According to r²SCAN, a Ga atom (bonded to 4 O; 3.48 Å from the defect) at an O vacancy (charge 0; the missing O was bonded to 2 Ga and 1 Zn; nearest metals Ga at 1.5 Å, Ga at 1.7 Å, Zn at 2.5 Å, Ga at 3.5 Å and Ga at 3.8 Å) in amorphous ternary oxide containing gallium and zinc in a mole ratio of 1 to 1 (remark: such values missed their lab check; a learned potential made the glass) has a C_Q (e²qQ/h) of ⁷¹Ga of 11.6 MHz and an EFG asymmetry parameter η of 0.54.
According to rev-vdW-DF2, cyclic CCCHCHCH adsorbed on the Ir(100) surface has a q_Bader(ads) of -0.41 e, a work function shift on adsorption at 1 adsorbate per 1.19 nm² of -0.71 eV and a maximum harmonic vibrational wavenumber of the adsorbate of 3119 cm⁻¹.
At the r²SCAN on HSE06 geometries level, a carbon–sulfur defect pair (CSi–SC) in 4H-SiC (space group P63mc) (4H polytype, charge +1, spin 1/2, on the hexagonal site of C and the quasi-cubic site of Si, about Cs symmetry, nucleus: Si with 4 C at 1.87 to 1.89 Å, 2.61 Å from the atom with the most spin, mean of 2 alike) shows a local spin population from Voronoi analysis of 0.032 electrons.
At the harmonic transition-state theory on r²SCAN+rVV10//rev-vdW-DF2 level, the AlH(CH3)2Cl* → Al(CH3)2Cl* + H* step on the (101) face of Al/Cu-terminated θ-CuAl2 (remark: the same calculation in rev-vdW-DF2 missed its lab check on barriers; no saddle was found on the path) shows a log10 of the reverse rate constant in s⁻¹ at 300 °C, per site at unit coverages of 8.5.
According to HSE06-D3(BJ)//r²SCAN+rVV10 with a ωB97M-V cluster correction, the reaction Si-H* + W(NtBu)2(NMe2)2 → Si-NMe2* + WH(NtBu)2(NMe2) (ligand's swap with surface hydrogen) on Si(100)-(2×1), with one H on each dimer atom (1.18 nm² cell) (remark: not checked against measurements) has an energy change on reactant adsorption (adsorbed minus separated) of -0.89 eV, a final-state energy with the by-product desorbed, referenced to the isolated reactants of -0.04 eV, an energy of reaction with all products still adsorbed, relative to the isolated reactants of -0.80 eV and a desorption energy of the gas-phase product of 0.77 eV.
At the rev-vdW-DF2 on r²SCAN+rVV10 geometries level, the reaction Ta-O + HCl → Ta-Cl + H-O of one molecule with one Ta-O bond in amorphous phase of Ta2O5 (at the bond with the lowest TS energy found) (remark: barely checked against measurements; a learned potential made the glass; probably about 0.2 eV too low, to judge by coupled cluster on molecules; the search is unsure in glasses with a metal; the molecule may have easier ways to react; the attacked bond doesn't fully break; a higher saddle may lie on the way) shows an E_act with respect to the molecule's most favorable state next to the bond of 0.27 eV.
According to r²SCAN+rVV10, the reaction Ti(NMe2)3* → Ti(NMe2)2* + NMe2* (further dissociation; following Ti(NMe2)4 → Ti(NMe2)3* + NMe2*; the grafted Ti is bonded to three N of the surface) on bare β-Si3N4(0001) (simulation cell of area 1.50 nm²) (remark: not checked against measurements; the saddle may be that of another motion) has an activation energy measured from the first image of the path of 0.65 eV and an activation barrier for the reverse reaction of 0.01 eV.
According to ωB97X-D3(BJ), the gas-phase reaction MoCl5 + SiH3OH → Mo(OSiH3)Cl4 + HCl (second reactant: a molecular model of a lone silanol, in its smallest model; surface modeled: silica) has a Mo–Cl bond distance (reacting bond, first reactant) of 2.28 Å, a Mayer bond order of the first reactant's reacting molybdenum–chlorine bond of 1.13, a q(Mo) (Hirshfeld, reactant 1) of 0.65 e, a separation between the H and O atoms of the second reactant's reacting bond of 0.96 Å and a MBO(H–O) for the reacting bond in the second reactant of 0.94.
According to PBEsol, H segregant at the N-terminated Ir(111)/WC-type TaN(0001) coincidence interface (one impurity atom per 1.02 nm², near-coincidence match of 16:13 surface cells, in-plane rotation 13.9°, misfit accommodated by straining TaN 2.7% and 2.7%) (remark: the same calculation in r2SCAN missed its lab check; an idealized interface, with no sites tried inside the TaN; the fracture surfaces are metastable) has a Rice-Wang change in cleavage work per impurity atom (negative when embrittling), impurity left on the TaN side of the cleaved interface of -0.84 eV.
According to r²SCAN+rVV10, the band of the symmetric C-H stretch of CH2 bonded to C and O (3 modes per cell) at the reacting site after the step O-H* + Hf(OEt)4 → O-Hf(OEt)3* + EtOH on hydroxylated α-cristobalite SiO2(101) (single silanols, 4.9 OH/nm²) (simulation cell of 1.6 nm²) (remark: not checked against measurements; the product may have lower forms) has an infrared intensity per cell for polarization perpendicular to the surface of 99 km/mol.
At the r²SCAN level, an O atom (bonded to 1 In, 1 Ga and 1 Zn; 3.35 Å from the defect) at an O vacancy holding one H (charge +1; as H on metal; the missing O was bonded to 3 In and 1 Zn; nearest metals In at 2.2 Å, In at 2.3 Å, Zn at 2.5 Å, In at 2.6 Å and Ga at 3.3 Å) in amorphous In-Ga-Zn-O (In:Ga:Zn = 4:1:1) (remark: such values missed their lab check; a learned potential made the glass) shows a ¹⁷O quadrupolar coupling constant C_Q of 4.49 MHz and an EFG asymmetry parameter η of 0.42.
According to transition-state theory on rev-vdW-DF2 with r²SCAN+rVV10's prefactor, Mo/ML-WS2 (single adatom) at 1.5% biaxial tension (remark: the same calculation in r2SCAN+rVV10 missed its lab check on barriers; the adatom is metastable, as it's lower once it enters or rearranges the surface; assumes that the spin changes freely along the path; functionals disagree on its spin) has a Γ_hop per path in the easiest direction at 25 °C of 60000 s⁻¹, a Γ_hop per path in the easiest direction at 100 °C of 1.9e+06 s⁻¹, a Γ_hop per path in the easiest direction at 250 °C of 1e+08 s⁻¹ and a Γ_hop per path in the easiest direction at 400 °C of 9.1e+08 s⁻¹.
According to PBEsol on rescaled r²SCAN geometries, an added carbon atom in amorphous Ta50N32O18 (one cell, ground-state site, nearest neighbors Ta at 2.09, 2.10, 2.20, 2.21, 2.22 and 2.27 Å, without ZPE correction) (remark: not checked against measurements; a most stable site has a host atom moved to another place, and a lower one may have been missed; a learned potential made the glass) has a solution energy at the most stable site per atom, relative to diamond of -1.23 eV.
According to LAK with a full core hole on r²SCAN geometries, the O atom (of those within 4 Å) whose 1s level changes most at an O vacancy (charge +2) in low-density amorphous structure of InGaZnO4 at 5.24 grams per cubic centimetre (remark: such values missed their lab check; a learned potential made the glass; some sites aren't minima in HSE06; most sites include a lasting rearrangement of the glass) has a shift in the O K-edge absorption threshold from that of the same atom with no defect, average of the 3 sites with bonds to 1 gallium and 2 zinc atoms of -0.73 eV, a shift in the O K-edge absorption threshold from that of the same atom with no defect, average of the 3 sites with bonds to 2 indium and 1 gallium atoms of -0.23 eV, a site-matched ΔE_0 of the O K edge onset relative to the pristine host, averaged over 3 sites bonded to 2 In, 1 Ga and 1 Zn of -0.22 eV, a shift in the O K-edge absorption threshold from that of the same atom with no defect, average of the 4 sites with bonds to 2 indium and 1 zinc atoms of -0.25 eV, a shift in the O K-edge absorption threshold from that of the same atom with no defect, average of the 3 sites with bonds to 2 indium and 2 zinc atoms of 0.24 eV and a site-matched ΔE_0 of the O K edge onset relative to the pristine host, averaged over 5 sites bonded to 1 In, 1 Ga and 1 Zn of 0.05 eV.
According to PBEsol, N diffusion along the Σ3 (111)[1-10] symmetric tilt grain boundary in bcc W (remark: the same calculation in r2SCAN missed its lab check) has a Q ∥ [1-10] (incl. any defect formation) of 2.48 eV, a Q ∥ [11-2] (incl. any defect formation) of 2.48 eV, an activation energy difference relative to bulk diffusion, along the easiest direction of 1.72 eV and an E_a,gb(min) − E_a,bulk + ΔE_seg of -1.46 eV.
According to r²SCAN, Au on Si's site in TiSi (space group Pnma) has a net Bader charge of gold of -1.93 e, a local magnetic moment on Au of 0 Bohr magnetons, a relaxation volume of 8.8 Å^3, a minimum Au-Si distance of 2.42 Å and a minimum Au-Ti distance of 2.65 Å.